First-principles data

ferroelectric SrBi2Ta2O9, Be_Bi center
functional: DD-RSH-CAM
r_min(Be–O), charge state q = +3: 1.52 Å
Be dopant offset from the lattice site at q = +3: 1.24 Å
r_min(Be–O), charge state q = +2: 1.53 Å
Be dopant offset from the lattice site at q = +2: 1.46 Å
r_min(Be–O), charge state q = -1: 1.54 Å
Be dopant offset from the lattice site at q = -1: 1.19 Å

cubic SrTiO3 (Pm-3m), Be on Ti's site
functional: r2SCAN
r_min(Be–O), charge state q = +2: 1.59 Å
Be dopant offset from the lattice site at q = +2: 0.77 Å
r_min(Be–O), charge state q = -2: 1.63 Å
Be dopant offset from the lattice site at q = -2: 0.61 Å